Calculated properties

[LAK on r2SCAN geometries] a-InZnO (In:Zn = 1:5), Zn atom (bonded to 4 O at 1.93 to 2.04 Å) (the higher in coupling of 2 such), defect-free, quenched sample 6 (remark: such values missed their lab check; a learned potential made the glass): quadrupole coupling C_Q of ⁶⁷Zn = 21.7 MHz
[LAK on r2SCAN geometries] a-GaZnO (Ga:Zn = 1:5), Zn atom (bonded to 4 O; 3.93 Å from the defect) at an O vacancy holding one H (charge +1; as H on metal; the missing O was bonded to 1 Ga and 2 Zn; nearest metals Zn at 1.7 Å, Zn at 1.9 Å, Ga at 2.4 Å, Zn at 2.8 Å and Zn at 2.8 Å) (remark: such values missed their lab check; a learned potential made the glass): quadrupole coupling C_Q of ⁶⁷Zn = 34.8 MHz
[LAK on r2SCAN geometries] amorphous In-Ga-Zn-O (In:Ga:Zn = 1:1:2), Zn atom (bonded to 3 O; to 4 O without the defect; 2.27 Å from the defect) at an O vacancy (charge 0; the missing O was bonded to 2 In, 1 Ga and 1 Zn; nearest metals Ga at 1.6 Å, In at 1.9 Å, Zn at 2.3 Å, In at 2.7 Å and Ga at 3.0 Å) (remark: such values missed their lab check; a learned potential made the glass; includes a lasting rearrangement of the glass): quadrupole coupling C_Q of ⁶⁷Zn = 39.5 MHz
[r2SCAN] amorphous In-Zn oxide (In:Zn = 1:2), Zn atom (bonded to 4 O; 3.83 Å from the defect) at interstitial H (charge -1; as a hydroxyl; nearest metals Zn at 2.4 Å, Zn at 2.5 Å, Zn at 2.5 Å, Zn at 2.5 Å and In at 3.1 Å) (remark: such values missed their lab check; a learned potential made the glass; it may ionize in a larger cell; metals trap two of the electrons, and in HSE06 such forms are almost never as stable as charge +1; includes a lasting rearrangement of the glass; the sign means little, as η is near 1): quadrupole coupling C_Q of ⁶⁷Zn = 41.7 MHz, field-gradient asymmetry η = 0.95
[HSE06 on r2SCAN geometries] amorphous In-Ga-Zn oxide (In:Ga:Zn = 1:4:1), Zn atom (bonded to 5 O; 3.70 Å from the defect) at interstitial H (charge -1; as a hydroxyl; nearest metals Ga at 2.5 Å, Ga at 2.6 Å, In at 2.8 Å, Ga at 2.8 Å and Ga at 3.6 Å) (remark: such values missed their lab check; a learned potential made the glass; metals trap two of the electrons, and in HSE06 such forms are almost never as stable as charge +1): quadrupole coupling C_Q of ⁶⁷Zn = -17.8 MHz
[HSE06 on r2SCAN geometries] a-GaZnO (Ga:Zn = 1:2), Zn atom (bonded to 3 O; to 4 O without the defect; 2.80 Å from the defect) at an O vacancy holding two H (charge +2; as one H on metal and a hydroxyl; the missing O was bonded to 1 Ga and 3 Zn; nearest metals Ga at 1.7 Å, Zn at 2.3 Å, Zn at 2.8 Å, Zn at 3.0 Å and Zn at 3.4 Å) (remark: such values missed their lab check; a learned potential made the glass): quadrupole coupling C_Q of ⁶⁷Zn = 50.0 MHz
[LAK on r2SCAN geometries] a-InZnO (In:Zn = 2:1), Zn atom (bonded to 5 O; 3.44 Å from the defect) at an O vacancy with one H 3.8 Å away (charge -1; as H on metal; the missing O was bonded to 3 In and 1 Zn; the metals nearest to the vacant site are Zn at 1.8 Å, In at 1.8 Å, In at 2.2 Å, Zn at 2.9 Å and In at 3.2 Å) (remark: such values missed their lab check; a learned potential made the glass; it may ionize in a larger cell; metals trap two of the electrons, and in HSE06 such forms are almost never as stable as charge +1): quadrupole coupling C_Q of ⁶⁷Zn = 14.7 MHz
[HSE06 on r2SCAN geometries] amorphous In-Ga-Zn oxide (In:Ga:Zn = 1:1:4), Zn atom (neighbours O at 1.92, 1.93, 2.00 and 2.08 Å; nearest metal Zn at 2.96 Å; 2.37 Å from the defect) at interstitial H (charge +1; as a hydroxyl; nearest metals Zn at 2.4 Å, Ga at 2.4 Å, Zn at 2.6 Å, In at 2.7 Å and Ga at 2.8 Å) (remark: such values missed their lab check; a learned potential made the glass; includes a lasting rearrangement of the glass): quadrupole coupling C_Q of ⁶⁷Zn = 21.8 MHz, field-gradient asymmetry η = 0.69
[HSE06 on r2SCAN geometries] amorphous In-Ga-Zn-O (In:Ga:Zn = 5:1:6), Zn atom (bonded to 5 O; 3.85 Å from the defect) at interstitial H (charge -1; as a hydroxyl; nearest metals Zn at 2.6 Å, In at 2.7 Å, Ga at 2.8 Å, In at 2.9 Å and In at 2.9 Å) (remark: such values missed their lab check; a learned potential made the glass; it may ionize in a larger cell; metals trap two of the electrons, and in HSE06 such forms are almost never as stable as charge +1): quadrupole coupling C_Q of ⁶⁷Zn = 22.2 MHz
[LAK on r2SCAN geometries] a-InZnO (In:Zn = 1:3), Zn atom (bonded to 4 O; 2.50 Å from the defect) at an O vacancy (charge +2; the missing O was bonded to 2 In and 2 Zn; nearest metals Zn at 2.1 Å, Zn at 2.5 Å, In at 2.5 Å, Zn at 2.9 Å and In at 2.9 Å) (remark: such values missed their lab check; a learned potential made the glass; includes a lasting rearrangement of the glass): quadrupole coupling C_Q of ⁶⁷Zn = 38.8 MHz
[r2SCAN] amorphous In-Ga-Zn-O (In:Ga:Zn = 2:1:3), Zn atom (bonded to 4 O; 2.79 Å from the defect) at an O vacancy (charge 0; the missing O was bonded to 3 In and 1 Zn; nearest metals In at 1.9 Å, Zn at 2.3 Å, In at 2.4 Å, In at 2.5 Å and Zn at 2.8 Å) (remark: such values missed their lab check; a learned potential made the glass; it may ionize in a larger cell): quadrupole coupling C_Q of ⁶⁷Zn = 21.1 MHz, field-gradient asymmetry η = 0.49
[LAK on r2SCAN geometries] amorphous InGaZnO4 (a-InGaZnO4), Zn atom (bonded to 4 O; 3.90 Å from the defect) (the lower in coupling of 2 such) at an O vacancy holding one H (charge -1; as H on metal; the missing O was bonded to 2 In, 1 Ga and 1 Zn; nearest metals In at 1.8 Å, Zn at 1.9 Å, Ga at 2.3 Å, In at 2.6 Å and Zn at 3.0 Å) (remark: such values missed their lab check; a learned potential made the glass; it may ionize in a larger cell; metals trap two of the electrons, and in HSE06 such forms are almost never as stable as charge +1; the sign means little, as η is near 1): quadrupole coupling C_Q of ⁶⁷Zn = -22.6 MHz